Simulation summary

| Formula | Space group | Case | Functional | Remark | Vacuum work function [eV] |
|---|---|---|---|---|---|
| (11-20) ScCrAs2 surface | R-3m, rhombohedral | 3.8 Å thick film | DFT (r2SCAN) | - | 4.4 |
| (0 1 0) SrCaAg3 surface | Cmcm, orthorhombic | 13.9 Å thick film | DFT (r2SCAN) | - | 2.9 |
| (1 1 0) Mn2IrSi surface | F-43m, cubic | 6.1 Å thick film | hybrid DFT (HSE06) | doubtful | 4.7 |
| Y4Ag2ZnAl | R-3m | (10-10) surface, 4.4 Å film | DFT (PBEsol) | - | 3.3 |
| (1 0 0) Rh2Pt5 surface | C2/m, monoclinic | 8.6 Å thick film | DFT (PBEsol) | - | 5.1 |
| Ir2Ni | - | (001) slab, t_film ≈ 12 Å, surface ∥ parent {110}_cubic, outermost Ir → Cu | DFT (r2SCAN) | - | 4.4 |
| (10-10) YAu4Zn3 surface | R-3m, rhombohedral | 6.4 Å thick film | DFT (LDA) | - | 4.5 |
| (1 1 0) Cu2HgSiSe2Te2 surface | Fmm2, orthorhombic | 8.9 Å thick film | DFT (r2SCAN) | - | 5.4 |